Computed values

gaseous AlFCl⁺, singlet, cation of: chlorofluoroaluminium
functional: ωB97X-D3(BJ)
zero-point energy: 0.120 eV

Ru(0001), with a quarter layer of O in hcp hollows (2×2), intact adsorbed Si2Cl6, coverage 0.99 per nm²
functional: r²SCAN on r²SCAN+rVV10 geometries
remark: at best metastable, as a reacted form is lower
work function with the adsorbate: 5.62 eV

the aqueous cleavage of the Si-O bond of SiF3-OSi(CH3)3 (a cluster model of a silylated oxide or low-k film) by HF with H3O⁺, 3 further explicit waters, etchant at 1 mol/L, its parts already together, associative path
functional: PBE0-D3(BJ)/SMD//B3LYP-D4
remark: this method missed its lab check
Gibbs energy of the reactant complex relative to the separated reactants (25 °C): 36.1 kJ/mol
Gibbs energy of the first transition state relative to the separated reactants (Si-F forms and H transfer, 25 °C): 59.9 kJ/mol
Gibbs energy of the first intermediate relative to the separated reactants (adduct, 25 °C): 39.8 kJ/mol
Gibbs energy of the second transition state relative to the separated reactants (H transfer, 25 °C): 40.0 kJ/mol
Gibbs energy of the second intermediate relative to the separated reactants (adduct, 25 °C): 31.5 kJ/mol
Gibbs energy of the third transition state relative to the separated reactants (Si-O forms, 25 °C): 42.1 kJ/mol

H-covered Ge(111), band of the wag of AsH2 bonded to Ge (one mode per cell) at the reacting site after the step AsH3(g) + H* → AsH2* + H2(g) (at a surface Ge atom), 1.2 nm² cell
functional: rev-vdW-DF2
remark: the product may have lower forms
harmonic wavenumber: 564 cm-1